A tungsten dopant on a lead site (W_Pb) in lead zirconate titanate 50/50 [R3m] (3a site, CN = 9 (O), d_avg = 2.77 Å) was studied in HSE06 hybrid DFT, where its d_min(W–O), q = +4 equals 1.69 angstrom, its displacement of W from the lattice site in charge state +4 equals 1.05 angstrom, its d_min(W–O), q = +3 equals 1.76 angstrom, its displacement of W from the lattice site in charge state +3 equals 1.00 angstrom, its d_min(W–O), q = +2 equals 1.97 angstrom and its displacement of W from the lattice site in charge state +2 equals 0.83 angstrom. Within r2SCAN meta-GGA, a tungsten dopant on a hafnium site (W_Hf) in hafnium zirconate [P-1] (chemically ordered alloy) is found to have a d_min(W–O), q = 0 of 2.02 angstrom, a displacement of W from the lattice site in charge state 0 of 0.04 angstrom, a d_min(W–O), q = -1 of 2.05 angstrom, a displacement of W from the lattice site in charge state -1 of 0.11 angstrom, a d_min(W–O), q = -2 of 2.10 angstrom and a displacement of W from the lattice site in charge state -2 of 0.16 angstrom. W on Nb's site in ferroelectric LiNbO3 [R3c] was studied in HSE06 hybrid DFT (remark: this charge state isn't settled), where its d_min(W–O), q = -2 equals 1.93 angstrom and its displacement of W from the lattice site in charge state -2 equals 0.14 angstrom. A tungsten dopant on an yttrium site (W_Y) in rhombohedral yttrium oxide fluoride was studied in DD-RSH-CAM, where its d_min(W–O), q = -1 equals 2.05 angstrom, its displacement of W from the lattice site in charge state -1 equals 0.89 angstrom, its d_min(W–O), q = -2 equals 2.05 angstrom, its displacement of W from the lattice site in charge state -2 equals 1.03 angstrom, its d_min(W–O), q = -5 equals 2.08 angstrom and its displacement of W from the lattice site in charge state -5 equals 0.65 angstrom. Within r2SCAN meta-GGA, interstitial W in rutile GeO2 [P42/mnm] (remark: the guest may have taken a host atom's site; this charge state isn't settled) is found to have a d_min(W–O), q = +6 of 1.80 angstrom and a d_min(W–O), q = +5 of 1.84 angstrom. Within DD-RSH-CAM, a tungsten dopant on a niobium site (W_Nb) in ζ-diniobium pentoxide is found to have a d_min(W–O), q = +1 of 1.73 angstrom, a displacement of W from the lattice site in charge state +1 of 0.05 angstrom, a d_min(W–O), q = 0 of 1.73 angstrom, a displacement of W from the lattice site in charge state 0 of 0.09 angstrom, a d_min(W–O), q = -1 of 1.84 angstrom and a displacement of W from the lattice site in charge state -1 of 0.13 angstrom. Within r2SCAN meta-GGA, a tungsten dopant on a tantalum site (W_Ta) in B-ditantalum pentoxide is found to have a d_min(W–O), q = 0 of 1.77 angstrom, a displacement of W from the lattice site in charge state 0 of 0.05 angstrom, a d_min(W–O), q = -1 of 1.85 angstrom, a displacement of W from the lattice site in charge state -1 of 0.07 angstrom, a d_min(W–O), q = -2 of 1.94 angstrom and a displacement of W from the lattice site in charge state -2 of 0.12 angstrom. Tungsten in an interstitial position (W_i) in zirconium(IV) silicate [I41/amd] was studied in r2SCAN meta-GGA, where its d_min(W–O), q = -2 equals 2.15 angstrom and its d_min(W–O), q = -4 equals 2.16 angstrom. Tungsten in an interstitial position (W_i) in hafnium(IV) silicate [I41/amd] was studied in DD-RSH-CAM, where its d_min(W–O), q = +6 equals 1.73 angstrom, its d_min(W–O), q = +5 equals 1.73 angstrom, its d_min(W–O), q = +3 equals 2.01 angstrom, its d_min(W–O), q = +2 equals 2.07 angstrom, its d_min(W–O), q = +1 equals 2.13 angstrom and its d_min(W–O), q = 0 equals 2.15 angstrom. Within DD-RSH-CAM, tungsten in an interstitial position (W_i) in anatase titanium(IV) oxide [I41/amd] (remark: this charge state isn't settled) is found to have a d_min(W–O), q = +6 of 1.76 angstrom, a d_min(W–O), q = +4 of 1.90 angstrom, a d_min(W–O), q = +3 of 1.91 angstrom and a d_min(W–O), q = +2 of 1.94 angstrom. Interstitial W in Cu2O [Pn-3m] was studied in HSE06 hybrid DFT (remark: the guest may have taken a host atom's site; this charge state isn't settled), where its d_min(W–O), q = +3 equals 1.82 angstrom. Within r2SCAN meta-GGA, a tungsten dopant on a gallium site (W_Ga) in alpha-gallium sesquioxide [R-3c] is found to have a d_min(W–O), q = +3 of 1.84 angstrom, a displacement of W from the lattice site in charge state +3 of 0.07 angstrom, a d_min(W–O), q = +2 of 1.84 angstrom, a displacement of W from the lattice site in charge state +2 of 0.08 angstrom, a d_min(W–O), q = +1 of 1.99 angstrom and a displacement of W from the lattice site in charge state +1 of 0.06 angstrom. A tungsten dopant on an yttrium site (W_Y) in C-type yttrium sesquioxide (8a site, CN = 6 (O), d_avg = 2.28 Å) was studied in HSE06 hybrid DFT, where its d_min(W–O), q = 0 equals 2.19 angstrom, its displacement of W from the lattice site in charge state 0 equals 0.00 angstrom, its d_min(W–O), q = -1 equals 2.18 angstrom and its displacement of W from the lattice site in charge state -1 equals 0.19 angstrom. A tungsten dopant on a cerium site (W_Ce) in ceria (ceric oxide) [Fm-3m] was studied in r2SCAN meta-GGA, where its d_min(W–O), q = +2 equals 1.82 angstrom, its displacement of W from the lattice site in charge state +2 equals 0.05 angstrom, its d_min(W–O), q = +1 equals 1.82 angstrom and its displacement of W from the lattice site in charge state +1 equals 0.04 angstrom. Within HSE06 hybrid DFT, a tungsten dopant on a titanium site (W_Ti) in tetragonal barium metatitanate [P4mm] (remark: the perfect host is probably unstable at 0 K) is found to have a d_min(W–O), q = +2 of 1.83 angstrom, a displacement of W from the lattice site in charge state +2 of 0.09 angstrom, a d_min(W–O), q = +1 of 1.88 angstrom and a displacement of W from the lattice site in charge state +1 of 0.15 angstrom. A tungsten dopant on a lanthanum site (W_La) in hexagonal lanthanum sesquioxide [P-3m1] was studied in HSE06 hybrid DFT, where its d_min(W–O), q = +3 equals 1.92 angstrom, its displacement of W from the lattice site in charge state +3 equals 0.23 angstrom, its d_min(W–O), q = +2 equals 1.91 angstrom, its displacement of W from the lattice site in charge state +2 equals 0.24 angstrom, its d_min(W–O), q = 0 equals 1.87 angstrom and its displacement of W from the lattice site in charge state 0 equals 0.96 angstrom. Within HSE06 hybrid DFT, tungsten in an interstitial position (W_i) in tetragonal perovskite lead(II) titanate (remark: the guest may have taken a host atom's site; this charge state isn't settled) is found to have a d_min(W–O), q = +6 of 1.75 angstrom, a d_min(W–O), q = +5 of 1.75 angstrom and a d_min(W–O), q = +3 of 1.74 angstrom. Tungsten in an interstitial position (W_i) in monoclinic hafnium(IV) oxide [P21/c] was studied in DD-RSH-CAM, where its d_min(W–O), q = 0 equals 2.09 angstrom. Within HSE06 hybrid DFT, W on Al's site in alpha-Al2O3 [R-3c] (remark: this charge state isn't settled) is found to have a d_min(W–O), q = +3 of 1.83 angstrom, a displacement of W from the lattice site in charge state +3 of 0.02 angstrom, a d_min(W–O), q = +2 of 1.84 angstrom, a displacement of W from the lattice site in charge state +2 of 0.04 angstrom, a d_min(W–O), q = +1 of 1.96 angstrom and a displacement of W from the lattice site in charge state +1 of 0.01 angstrom. A tungsten dopant on a zirconium site (W_Zr) in monoclinic zirconium(IV) oxide was studied in DD-RSH-CAM, where its d_min(W–O), q = -1 equals 2.04 angstrom, its displacement of W from the lattice site in charge state -1 equals 0.10 angstrom, its d_min(W–O), q = -2 equals 2.11 angstrom and its displacement of W from the lattice site in charge state -2 equals 0.18 angstrom. Within HSE06 hybrid DFT, interstitial W in wurtzite BeO [P63mc] (remark: this charge state isn't settled) is found to have a d_min(W–O), q = +5 of 1.80 angstrom, a d_min(W–O), q = +4 of 1.92 angstrom, a d_min(W–O), q = +3 of 1.99 angstrom, a d_min(W–O), q = +2 of 2.03 angstrom, a d_min(W–O), q = +1 of 2.07 angstrom and a d_min(W–Be), q = 0 of 2.08 angstrom. Tungsten in an interstitial position (W_i) in IGZO [R3m] was studied in DD-RSH-CAM (remark: the guest may have taken a host atom's site; this charge state isn't settled), where its d_min(W–O), q = +6 equals 1.78 angstrom, its d_min(W–O), q = +5 equals 1.80 angstrom and its d_min(W–O), q = +4 equals 1.92 angstrom. Tungsten in an interstitial position (W_i) in cubic perovskite strontium titanium trioxide was studied in r2SCAN meta-GGA, where its d_min(W–O), q = +6 equals 1.79 angstrom, its d_min(W–O), q = +5 equals 1.88 angstrom, its d_min(W–O), q = +4 equals 1.91 angstrom and its d_min(W–O), q = 0 equals 2.08 angstrom.